Relaxed structures from a DFT study of these cases:
- a 2-atom Fe cluster on bare RuO2(110)
- a single Fe adatom on bare RuO2(110)
- a 3-atom Fe cluster on bare RuO2(110)
- a 4-atom Fe cluster on bare RuO2(110)
- a 5-atom Fe cluster on bare RuO2(110)
- a 6-atom Fe cluster on bare RuO2(110)

They can include metastable forms and reference structures, such as a clean host or a free molecule. Learned potentials proposed many of the starting structures, and made any amorphous part.

A slab (Fe6O72Ru36, net moment 14 μB), relaxed in RPBE with the first 36 atoms held:
114
Lattice="11.253 0 0 -4.1649 10.4539 0 0 0 27.3" pbc="T T F"
O 0 0 2
O 8.684 1.742 2
O 6.114 3.484 2
O 3.544 5.227 2
O 0.975 6.969 2
O -1.595 8.711 2
O 2.367 0.725 3.229
Ru 4.342 0.871 3.229
Ru 9.968 0.871 3.229
O 6.316 1.017 3.229
O -0.202 2.467 3.229
Ru 1.772 2.613 3.229
Ru 7.399 2.613 3.229
O 3.747 2.759 3.229
O 8.481 4.21 3.229
Ru -0.797 4.356 3.229
Ru 4.829 4.356 3.229
O 1.177 4.502 3.229
O 5.912 5.952 3.229
Ru 2.259 6.098 3.229
Ru 7.886 6.098 3.229
O -1.393 6.244 3.229
O 3.342 7.694 3.229
Ru -0.31 7.84 3.229
Ru 5.316 7.84 3.229
O 7.291 7.986 3.229
O 0.772 9.437 3.229
Ru -2.88 9.582 3.229
Ru 2.747 9.582 3.229
O 4.721 9.728 3.229
O 0 0 4.457
O 8.684 1.742 4.457
O 6.114 3.484 4.457
O 3.544 5.227 4.457
O 0.975 6.969 4.457
O -1.595 8.711 4.457
O 4.345 0.869 5.141
O 1.76 2.62 5.138
O -0.814 4.364 5.142
O 7.882 6.098 5.149
O 2.762 9.572 5.146
O 5.325 7.832 5.151
O 1.97 0.141 6.428
O 6.714 1.596 6.434
Ru 3.053 1.742 6.372
O 4.141 3.342 6.437
Ru 0.477 3.488 6.383
O 8.087 3.624 6.441
Ru 9.162 5.234 6.397
O -0.994 6.826 6.44
Ru 6.605 6.966 6.41
O 7.69 8.567 6.439
Ru -1.592 8.711 6.444
Ru 4.037 8.708 6.402
O 0.383 8.849 6.436
Ru 1.473 10.445 6.386
Ru 8.683 1.74 6.479
O -0.599 1.879 6.46
Ru 6.115 3.48 6.454
O 1.569 5.088 6.455
Ru 3.541 5.227 6.478
O 5.514 5.366 6.454
Ru 0.973 6.968 6.494
O 2.943 7.11 6.46
O 5.12 10.312 6.454
Ru -4.161 10.447 6.483
O 4.338 0.851 7.611
O 1.748 2.631 7.611
O 2.771 9.571 7.65
O -0.81 4.375 7.661
O 7.889 6.102 7.702
O 5.34 7.847 7.682
O 6.156 3.516 8.419
O -1.618 8.658 8.403
O 8.689 1.75 8.474
O 3.546 5.265 8.469
O 0.964 6.971 8.509
O 7.084 10.412 8.479
O 3.712 2.792 9.491
O 2.313 0.756 9.553
Ru 4.284 0.886 9.574
O 6.286 1.021 9.588
Ru 1.704 2.706 9.588
Ru -0.846 4.416 9.56
Ru 7.898 6.083 9.613
Ru 5.352 7.809 9.585
O 0.776 9.454 9.625
O -0.248 2.556 9.7
Ru 7.394 2.625 9.722
Ru 4.857 4.376 9.692
Ru -2.834 9.521 9.743
Ru 2.779 9.567 9.669
Ru 10.025 0.916 9.752
O 8.459 4.209 9.84
O 1.107 4.557 9.764
O 5.934 5.948 9.764
Ru 2.271 6.105 9.796
O 3.418 7.665 9.772
Ru -0.355 7.878 9.766
O -1.414 6.273 9.888
O 7.308 7.945 9.852
O 4.788 9.696 9.934
O 3.466 4.924 11.03
O 0.17 0.166 11.051
O 8.603 1.638 11.072
O 1.074 7.229 11.072
O 5.861 3.192 11.167
O -1.4 8.98 11.207
Fe 1.715 1.211 11.482
Fe 3.637 2.903 11.486
Fe 5.807 1.277 11.564
Fe 1.517 9.031 11.63
Fe 3.785 10.442 11.74
Fe -0.484 10.431 12.028

A slab (Fe6O72Ru36, net moment 11.1 μB), relaxed in r2SCAN+rVV10 with the first 36 atoms held:
114
Lattice="11.253 0 0 -4.1649 10.4539 0 0 0 27.3" pbc="T T F"
O 0 0 2
O 8.684 1.742 2
O 6.114 3.484 2
O 3.544 5.227 2
O 0.975 6.969 2
O -1.595 8.711 2
O 2.367 0.725 3.229
Ru 4.342 0.871 3.229
Ru 9.968 0.871 3.229
O 6.316 1.017 3.229
O -0.202 2.467 3.229
Ru 1.772 2.613 3.229
Ru 7.399 2.613 3.229
O 3.747 2.759 3.229
O 8.481 4.21 3.229
Ru -0.797 4.356 3.229
Ru 4.829 4.356 3.229
O 1.177 4.502 3.229
O 5.912 5.952 3.229
Ru 2.259 6.098 3.229
Ru 7.886 6.098 3.229
O -1.393 6.244 3.229
O 3.342 7.694 3.229
Ru -0.31 7.84 3.229
Ru 5.316 7.84 3.229
O 7.291 7.986 3.229
O 0.772 9.437 3.229
Ru -2.88 9.582 3.229
Ru 2.747 9.582 3.229
O 4.721 9.728 3.229
O 0 0 4.457
O 8.684 1.742 4.457
O 6.114 3.484 4.457
O 3.544 5.227 4.457
O 0.975 6.969 4.457
O -1.595 8.711 4.457
O 4.346 0.868 5.101
O 1.776 2.607 5.1
O -0.793 4.355 5.098
O 7.875 6.095 5.098
O 5.309 7.838 5.099
O 2.744 9.579 5.103
Ru 3.049 1.749 6.332
Ru 0.494 3.483 6.334
Ru -2.077 5.216 6.318
Ru 6.597 6.968 6.323
Ru 4.03 8.711 6.335
Ru 1.462 10.451 6.328
Ru 0.001 -0.001 6.412
O 1.974 0.145 6.385
O 6.706 1.594 6.38
Ru 8.686 1.735 6.4
O -0.595 1.887 6.382
O 4.135 3.341 6.384
Ru 6.11 3.483 6.413
O 8.089 3.622 6.382
O 1.574 5.08 6.383
Ru 3.543 5.226 6.434
O 5.516 5.373 6.392
O -1.003 6.824 6.377
Ru 0.971 6.966 6.415
O 2.948 7.115 6.399
O 7.683 8.562 6.376
Ru -1.598 8.711 6.42
O 0.375 8.858 6.386
O 5.117 10.301 6.368
O -0.774 4.379 7.532
O 7.885 6.103 7.538
O 4.341 0.865 7.568
O 1.778 2.608 7.561
O 5.315 7.853 7.582
O 2.752 9.589 7.588
O 8.658 1.66 8.324
O 6.072 3.466 8.348
O 0.962 6.988 8.337
O 7.091 10.425 8.341
O 3.547 5.227 8.39
O -1.609 8.728 8.368
O 8.421 4.226 9.324
Ru 4.366 0.845 9.422
Ru 7.823 6.171 9.423
Ru 5.289 7.852 9.437
Ru 2.739 9.575 9.445
O -0.225 2.483 9.503
Ru 1.808 2.593 9.534
Ru 7.367 2.562 9.531
Ru -0.851 4.398 9.481
O 1.174 4.499 9.55
O -1.471 6.289 9.527
Ru 9.966 0.831 9.575
O 3.805 2.716 9.629
O 5.866 5.987 9.622
Ru 2.246 6.143 9.602
Ru -0.33 7.835 9.643
O 2.425 0.715 9.655
O 6.312 0.992 9.698
Ru 4.84 4.353 9.653
O 3.329 7.716 9.659
O 7.242 8.011 9.699
O 0.795 9.42 9.666
Ru -2.877 9.583 9.658
O 4.704 9.718 9.682
O -1.604 8.701 10.769
O 0.117 0.17 10.938
O 8.77 1.91 10.874
O 6.361 3.687 10.89
O 3.44 5.122 10.914
O 0.785 6.768 10.941
Fe 8.17 4.229 11.253
Fe -0.905 2.832 11.407
Fe 1.901 4.146 11.424
Fe 1.174 1.553 11.67
Fe -0.261 5.349 11.668
Fe 0.477 3.446 13.138

A slab (Fe6O72Ru36, net moment 14.5 μB), relaxed in RPBE with the first 36 atoms held:
114
Lattice="11.253 0 0 -4.1649 10.4539 0 0 0 27.3" pbc="T T F"
O 0 0 2
O 8.684 1.742 2
O 6.114 3.484 2
O 3.544 5.227 2
O 0.975 6.969 2
O -1.595 8.711 2
O 2.367 0.725 3.229
Ru 4.342 0.871 3.229
Ru 9.968 0.871 3.229
O 6.316 1.017 3.229
O -0.202 2.467 3.229
Ru 1.772 2.613 3.229
Ru 7.399 2.613 3.229
O 3.747 2.759 3.229
O 8.481 4.21 3.229
Ru -0.797 4.356 3.229
Ru 4.829 4.356 3.229
O 1.177 4.502 3.229
O 5.912 5.952 3.229
Ru 2.259 6.098 3.229
Ru 7.886 6.098 3.229
O -1.393 6.244 3.229
O 3.342 7.694 3.229
Ru -0.31 7.84 3.229
Ru 5.316 7.84 3.229
O 7.291 7.986 3.229
O 0.772 9.437 3.229
Ru -2.88 9.582 3.229
Ru 2.747 9.582 3.229
O 4.721 9.728 3.229
O 0 0 4.457
O 8.684 1.742 4.457
O 6.114 3.484 4.457
O 3.544 5.227 4.457
O 0.975 6.969 4.457
O -1.595 8.711 4.457
O 4.349 0.867 5.148
O 1.777 2.606 5.148
O -0.797 4.351 5.145
O 7.869 6.087 5.142
O 5.301 7.837 5.144
O 2.744 9.575 5.148
O 1.972 0.139 6.432
O 6.713 1.596 6.445
Ru 3.053 1.745 6.398
O -0.596 1.881 6.437
O 4.138 3.344 6.447
Ru 0.494 3.478 6.399
O 1.572 5.08 6.439
Ru 9.169 5.218 6.385
O -1.004 6.827 6.431
Ru 6.591 6.966 6.384
O 7.683 8.563 6.425
Ru 4.025 8.709 6.402
O 5.12 10.303 6.423
Ru -4.162 10.447 6.448
Ru 1.465 10.447 6.396
Ru 8.689 1.73 6.466
Ru 6.11 3.48 6.475
O 8.087 3.614 6.455
Ru 3.539 5.224 6.494
O 5.509 5.364 6.461
Ru 0.966 6.965 6.463
O 2.939 7.107 6.465
Ru -1.602 8.71 6.477
O 0.37 8.849 6.453
O -0.776 4.373 7.629
O 7.878 6.114 7.629
O 4.347 0.864 7.652
O 1.782 2.605 7.666
O 5.308 7.848 7.666
O 2.757 9.588 7.686
O 8.668 1.649 8.444
O 0.947 6.968 8.426
O 7.09 10.422 8.408
O 6.08 3.462 8.454
O 3.532 5.217 8.498
O -1.627 8.724 8.462
Ru 4.368 0.837 9.543
O 8.429 4.234 9.491
Ru -0.843 4.393 9.62
Ru 7.815 6.166 9.575
Ru 5.274 7.84 9.567
Ru 2.745 9.567 9.6
O 2.425 0.713 9.742
Ru 10.006 0.798 9.727
O -0.215 2.485 9.676
Ru 1.812 2.58 9.7
Ru 7.382 2.562 9.675
O 1.17 4.481 9.7
O 5.851 5.982 9.729
Ru 2.222 6.141 9.741
O -1.463 6.272 9.656
O 3.317 7.703 9.749
O 6.309 0.987 9.813
O 3.804 2.703 9.775
Ru 4.828 4.347 9.774
Ru -0.337 7.835 9.753
O 7.225 7.996 9.832
O 0.796 9.416 9.757
Ru -2.906 9.604 9.786
O 4.711 9.697 9.802
O -1.623 8.705 10.864
O 8.776 1.813 11.014
O 6.318 3.679 11.067
O 3.427 5.112 11.056
O 0.77 6.782 11.131
O 0.136 0.164 11.191
Fe 8.067 4.352 11.425
Fe -0.995 2.838 11.595
Fe 1.873 4.163 11.634
Fe 1.099 1.612 11.933
Fe -0.301 5.368 11.868
Fe 0.37 3.511 13.353
